{"compound": "Ag5AuIn2", "space_group": "C222, no. 21", "system": "under uniaxial strain of +1.6% in the [010] direction", "method": "DFT (LDA)", "V/N [Å³/atom]": 17.2}